First-principles data

According to DFT-PBEsol, BaSc6Te8 (space group P2/m) has a volumetric mass density of 5.38 g cm⁻³, a signed distance to the hull of all other phases (positive above) of 43 meV atom⁻¹ and an electronic density of states at the Fermi level N(E_F) of 0.46 per eV per atom. At the DFT-HSE06 level, As2CdSi (space group Pca2_1) shows a calculated band gap of 1.6 eV. When As2CdSi (chalcopyrite, I-42d) is measured, the band gap is 1.6 eV (298 K).